Calculated properties

| compound | space group | system | functional | cell volume per atom [Å^3/atom] |
|---|---|---|---|---|
| Hf₂N₂Te | Immm, No. 71 | - | r2SCAN | 19.1 |
| Nd₆CuW₂O₁₃Cl₅ | P-1, No. 2 | - | r2SCAN+rVV10 | 14.6 |
| Ag₂InAlTe₄ | I-4, No. 82 | - | r2SCAN+rVV10 | 31.8 |
| Ag₁₆Cd₇PdGe₈S₃₂ | P1, No. 1 | spin polarization neglected | r2SCANh | 22.7 |
| OsSi23O48 | C2/m | - | r2SCAN0 | 7.8 |
| Sc₄O | P6₃/mmc, No. 194 | - | PBEsol | 18.5 |
| Zn₅B₁₂N₂ | R-3m, No. 166 | - | r2SCAN | 9.7 |
| NaBa₂AlO₄ | P2₁3, No. 198 | - | HSE06 | 17.2 |
| Ta₅Ru₆Sn | P2/m, No. 10 | - | r2SCAN | 15.8 |
| MgMnW₃N₅ | P3m1, No. 156 | - | r2SCAN | 9.9 |
| KTi₃Mo₁₀S₂₆ | P6₃/m, No. 176 | - | r2SCAN | 24.2 |
| Cr₃Ir₂Au₂ | P2/m, No. 10 | - | r2SCAN | 14.8 |
| LaY₂Al₃O₉ | Pnma, No. 62 | - | r2SCAN | 10.5 |
| Lu₆Rh₈O₂₁ | C2/c, No. 15 | - | r2SCAN | 11.7 |
| Ba₅O₄ | I4/m, No. 87 | - | r2SCAN | 24.3 |
| K₂TaNbTe₄ | P-6m2, No. 187 | - | r2SCAN+rVV10 | 27.8 |